GaAs, La_Ga, neutral, La relaxed off the site, 1e20 defects/cm³ / HSE06 (partly with r2SCAN force constants) + T-matrix and Boltzmann transport (remark: the same calculation in r2SCAN missed its lab check; from a small supercell, whose images affect the defect strongly; rough, as an atom is too loosely held to be harmonic) / mean phonon-defect scattering rate from the mass change alone (0.5 THz): 0.011 ns⁻¹ / mean phonon-defect scattering rate from the mass change alone (1 THz): 0.25 ns⁻¹ / mean phonon-defect scattering rate from the mass change alone (1.5 THz): 3.0 ns⁻¹ / mean phonon-defect scattering rate from the mass change alone (2 THz): 30 ns⁻¹ / mean phonon-defect scattering rate from the mass change alone (3 THz): 15 ns⁻¹ / mean phonon-defect scattering rate from the mass change alone (4 THz): 3.5 ns⁻¹
Si(111) with one H on each top Si atom, etch step (*Si)SiF3 → *SiF + SiF2(g) (SiF2 leaving; once the site has reacted with 2 HF), 1.15 nm² cell / r2SCAN+rVV10 (remark: this method missed its lab check on barriers) / activation barrier: 2.44 eV / reverse barrier (from the adsorbed products): 0.66 eV
Ti3AlC(001)–amorphous HfO2–Ti3AlC(001) junction, O atom (bonded to 1 Al at 1.96 Å, 2 Hf at 2.12 to 2.16 Å and 1 Ti at 2.54 Å; 1.8 Å into the amorphous HfO2 from the electrode's outer plane) in a stack / LAK ΔSCF on r2SCAN geometries (remark: atoms' shifts narrowly missed their lab check; one small model of the interface; the stack's own moments are left out; the shift's zero is unsure by a few tenths of an eV) / core-level O 1s binding-energy shift (relative to the mean line 3 to 5.5 Å from the metal in the amorphous HfO2): -0.31 eV
a-InGaZnO4 functionalized with OH at 6.9 groups/nm², surface O atom (bonded to Ga and In; accepting an H bond from N; 0.4 Å below the adsorbate-free surface's top heavy atom) beside reacted Ta(NMe2)5 (turned into C10H31N5Ta (with H from the slab, on Ga and O)), coverage 0.86 per nm² / r2SCAN on r2SCAN+rVV10 geometries (remark: one small patch, and a learned potential made the glass; the surface is metastable, as it has a lower form; other products may be lower) / Bader charge of O (ground state): -1.23 e / Bader charge of O (with the core hole, counting its charge): -0.76 e